Simulation summary

compound; space group; method; result
Ba3Hf2SnO9; P-3m1; DFT (r2SCAN); calculated band gap E_g 4.93 eV
SrCeNiO4; I4mm; revTPSS; highest spin moment of any atom 1.198 μ_B